* SrRhH8 (#107): DFT (r2SCAN) ρ_calc 3.43 g/cm³, E_coh 2.72 eV atom⁻¹, density of states at the Fermi level 0.19 per eV per atom
* Cs2WS4 (#36): r²SCAN+rVV10 ρ_calc 4.11 g/cm³, E_hull (compound itself excluded from the hull) 40 meV per atom, E_coh 4.36 eV atom⁻¹
* SrCd2Ge2 (#139): DFT (r2SCAN) ρ_calc 6.35 g/cm³, E_hull (compound itself excluded from the hull) 16 meV per atom, E_coh 2.70 eV atom⁻¹, density of states at the Fermi level 0.40 per eV per atom; vs experiment: density 6.28 g/cm³ (ThCr2Si2 type, X-ray density, X-ray diffraction)
* TlRhTeBr2 (#12): r²SCAN+rVV10 ρ_calc 7.22 g/cm³, E_coh 3.41 eV atom⁻¹
* FrFeF4 (#123): r²SCAN+U ρ_calc 5.63 g/cm³, E_hull (compound itself excluded from the hull) -24 meV per atom
* NaCrCl3 (C2221): r²SCAN+U+rVV10 ρ_calc 2.57 g/cm³, E_hull (compound itself excluded from the hull) 54 meV per atom
* Mg2RhPb (#225): DFT (r2SCAN) ρ_calc 7.94 g/cm³, E_coh 3.05 eV atom⁻¹, density of states at the Fermi level 0.45 per eV per atom
* MgPtAu2O4 (#10): DFT (r2SCAN) ρ_calc 10.93 g/cm³, E_hull (compound itself excluded from the hull) -51 meV per atom
* PtI3 (#15): r²SCAN+rVV10 ρ_calc 7.21 g/cm³, E_hull (compound itself excluded from the hull) -4 meV per atom, E_coh 2.80 eV atom⁻¹; vs experiment: density 7.414 g/cm³
* Rb2LiNiF6 (#139): DFT (r2SCAN) ρ_calc 4.35 g/cm³, E_hull (compound itself excluded from the hull) 28 meV per atom, E_coh 3.99 eV atom⁻¹
* Mn2NiAuBi2 (#115): DFT (r2SCAN) ρ_calc 10.27 g/cm³, E_coh 3.28 eV atom⁻¹, density of states at the Fermi level 0.197 per eV per atom
* Sr2LaN2 (#194): r²SCAN+rVV10 ρ_calc 4.56 g/cm³, E_hull (compound itself excluded from the hull) 11 meV per atom, E_coh 4.59 eV atom⁻¹, density of states at the Fermi level 0.18 per eV per atom
* Li2CuVO4 (Pmn21): DFT (r2SCAN) ρ_calc 3.70 g/cm³, E_hull (compound itself excluded from the hull) 15 meV per atom, E_coh 5.04 eV atom⁻¹
* Fe2C (#136): DFT-PBE ρ_calc 7.09 g/cm³, E_hull (compound itself excluded from the hull) 94 meV per atom, E_coh 5.80 eV atom⁻¹, density of states at the Fermi level 1.06 per eV per atom; vs experiment: Fe2C (phase not stated): density 7.16 g/cm³ (X-ray density)
* Na(BH4)2 (#164): DFT (r2SCAN) ρ_calc 0.88 g/cm³, E_coh 2.87 eV atom⁻¹, density of states at the Fermi level 0.09 per eV per atom
* SrSiF6 (#166): DFT (r2SCAN) ρ_calc 4.10 g/cm³, E_hull (compound itself excluded from the hull) -106 meV per atom, E_coh 5.28 eV atom⁻¹